First-principles data

Zr2CoNiBi2 [P-4m2]; MACE-MPA-0 (machine-learned potential); isotropic shear modulus μ (Hill approximation) 62.62 GPa; E_Hill 162.2 GPa; second-order elastic constant C11 215.3 GPa; second-order elastic constant C12 106.7 GPa; second-order elastic constant C13 78.83 GPa; second-order elastic constant C33 231.1 GPa
Mn-Co-Sn compound Mn₃Co₄Sn₂ [P3̄m1, no. 164]; PET-OMat-S (machine-learned potential); isotropic shear modulus μ (Hill approximation) 64.23 GPa; E_Hill 167.6 GPa; second-order elastic constant C11 257.1 GPa; second-order elastic constant C12 96.84 GPa; second-order elastic constant C13 76.79 GPa; second-order elastic constant C33 270.8 GPa
Fe2Al3 [I4/mmm]; MACE-MPA-0 (machine-learned potential); isotropic shear modulus μ (Hill approximation) 97.89 GPa; E_Hill 240.9 GPa; second-order elastic constant C11 228.1 GPa; second-order elastic constant C12 118.4 GPa; second-order elastic constant C13 105.2 GPa; second-order elastic constant C33 228.6 GPa
Ga₄GeSb₂Te [Cm, no. 8]; SevenNet-0+D3(BJ) (machine-learned potential); isotropic shear modulus μ (Hill approximation) 12.27 GPa; E_Hill 33.40 GPa; ω_max(Γ) of the simulation cell 230.3 cm^-1; ΔE relative to the I4̄2m configuration 11.91 meV per atom; Poisson's ratio (Voigt–Reuss–Hill average) 0.361; longitudinal wave speed c_L in a polycrystal 3.230 km s⁻¹
Ga₃Al₂As₂Sb₃ [I4̄m2, no. 119]; MACE-MPA-0 (machine-learned potential); isotropic shear modulus μ (Hill approximation) 27.61 GPa; E_Hill 70.78 GPa; second-order elastic constant C11 96.33 GPa; second-order elastic constant C12 21.98 GPa; second-order elastic constant C13 42.98 GPa; second-order elastic constant C33 77.56 GPa
MgZn₅Se₆ (magnesium zinc selenide) [P3m1, no. 156]; MACE-MPA-0 (machine-learned potential); isotropic shear modulus μ (Hill approximation) 24.00 GPa; E_Hill 62.89 GPa; second-order elastic constant C11 90.22 GPa; second-order elastic constant C12 43.02 GPa; second-order elastic constant C13 32.04 GPa; second-order elastic constant C33 102.5 GPa
Zr4B3C [Pm-3m]; PET-OMAD-S (machine-learned potential); isotropic shear modulus μ (Hill approximation) 100.9 GPa; E_Hill 252.3 GPa; second-order elastic constant C11 379.1 GPa; second-order elastic constant C12 63.11 GPa; second-order elastic constant C44 74.13 GPa; Poisson's ratio (Voigt–Reuss–Hill average) 0.250
CdHg₂Zn₂Se₅ (cadmium mercury zinc selenide) [R3m, no. 160], on the lattice of CdHg2Zn2S5; Stillinger-Weber (force field); isotropic shear modulus μ (Hill approximation) 25.40 GPa; E_Hill 69.37 GPa; second-order elastic constant C11 107.8 GPa; second-order elastic constant C12 63.59 GPa; second-order elastic constant C13 73.79 GPa; second-order elastic constant C33 151.3 GPa